Calculated properties

B6 Na1 in Pm-3m
functional: DFT-r2SCAN
net magnetic moment μ: 0.00 μB/atom